Compound & Symmetry & Case & Method & Cell volume per atom [Å³/atom] \\
\hline
BaRh₂Sn & #194 & -1% biaxial strain in the (10-10) plane & PET-MAD-S 1.6 (machine-learned potential) & 25.2 \\